crystal, space group, theory, remark, result
"film of R-3m RbHoO2(10-14) on Fm-3m K2O(111), lattice match 2", -, r2SCAN+rVV10, -, work of separation 0.455 J/m²; shortest distance across 2.64 Å; interface dipole 0.502 eV
Tb on In2AsP(001), -, r2SCAN, -, interface energy -3.70 J/m²
P-3m1 TiSe2(0001) contact on Cc Cu2GeS3(010), -, r2SCAN+rVV10 with HSE06 band edges, this method failed a lab check: a barrier's change between two metals on one substrate, electron barrier 0.636 eV; hole barrier 0.594 eV
"Fm-3m NiSi2(110) on Ama2 Sr2GeSe4(010), fit 2", -, r2SCAN+rVV10, -, shortest distance across 2.52 Å; interface dipole 0.965 eV
film of P2_12_12_1 KAs(001) on Fm-3m SrS(100), -, r2SCAN+rVV10, -, work of separation 0.302 J/m²; shortest distance across 2.99 Å; interface dipole -0.534 eV
BiClTe/MoSe2 heterobilayer, -, r2SCAN+rVV10, -, binding energy 13.8 meV/Å²; spacing 3.66 Å; interface dipole -0.0159 eV
"P4/nmm PaAs2(001) contact on Pm-3m ScF3(110), lattice match 2", -, r2SCAN+rVV10 with HSE06 band edges, this method failed a lab check: a barrier's change between two metals on one substrate, electron barrier 2.00 eV; hole barrier 6.79 eV
(0001) NiGeTeO6 surface, "P-31c, no. 163", r2SCAN+U, -, surface energy 0.82 J/m²
film of P6_3/mmc Tb(10-10) on P-4m2 Ga2AsP(001) [zincblende (100)], -, r2SCAN+rVV10, this method failed a lab check: work of separation, work of separation 2.88 J/m²
film of P6_3/mmc MoTe2(0001) on P6_3/mmc BaAgSb(0001), -, r2SCAN+rVV10, -, work of separation 0.543 J/m²; shortest distance across 3.44 Å; interface dipole 2.89 eV
"Pm-3m RbCaF3(100) on P42/mnm NiF2(110), fit 2", -, r2SCAN+rVV10 with HSE06 band edges, -, valence offset (film less substrate) -1.38 eV; conduction offset (film less substrate) 1.34 eV
"I4/mmm La2O2Te(103)/R-3m NaLuS2(10-14) stack, lattice match 2", -, r2SCAN+rVV10 with HSE06 band edges, -, valence offset (film less substrate) 1.11 eV; conduction offset (film less substrate) 0.484 eV
Ta2SrSb2O9, "Fmm2, no. 42", PBEsol, -, volume 13.8 Å³ per atom
film of I-42d CuBS2(101) on Immm Rb2PtS2(001), -, r2SCAN+rVV10, -, work of separation 0.364 J/m²; shortest distance across 3.31 Å; interface dipole 2.18 eV
film of I4_1md NbAs(103) on R-3m Sb(0001), -, r2SCAN+rVV10, -, work of separation 0.716 J/m²; shortest distance across 2.77 Å; contact potential 0.662 eV
R32 Ni3S2(01-12) contact on Cc BiScO3(010), -, r2SCAN+rVV10 with HSE06 band edges, this method failed a lab check: a barrier's change between two metals on one substrate, electron barrier 1.10 eV; hole barrier 2.49 eV
film of P4mm BaTiO3(110) on Fm-3m CaO(100), -, r2SCAN+rVV10, -, work of separation 0.710 J/m²; shortest distance across 2.27 Å; interface dipole 0.563 eV
"R-3m RbLuS2(0001)/Pm-3m BaSnO3(100) stack, lattice match 2", -, r2SCAN+rVV10 with HSE06 band edges, -, valence offset (film less substrate) 2.17 eV; conduction offset (film less substrate) 2.81 eV
film of Pnma Cr3C(010) on P2_1/c La2SiO5(010), -, r2SCAN+rVV10, this method failed a lab check: work of separation, work of separation 1.78 J/m²
film of Fm-3m Al(111) on P6_422 TaSi2(0001), -, r2SCAN+rVV10, -, work of separation 3.30 J/m²; shortest distance across 2.72 Å; contact potential -0.207 eV
PbFCl-type LaSF, -, r2SCAN+rVV10, -, bulk modulus 102 GPa
monolayer WSSe (S side down) on TaSe2, -, r2SCAN+rVV10, -, unrelaxed work of separation 0.297 J/m²; spacing 3.36 Å; work function of the contact 5.59 eV; change of vacuum level on adding the sheet -0.878 eV
film of F-43m SiC(110) on Fddd InOF(101), -, r2SCAN+rVV10, -, work of separation 2.81 J/m²; shortest distance across 1.66 Å; interface dipole -0.432 eV
film of C2/c Cu6Sn5(100) on R-3m LaSb5O12(10-14), -, r2SCAN+rVV10, this method failed a lab check: work of separation, work of separation 1.33 J/m²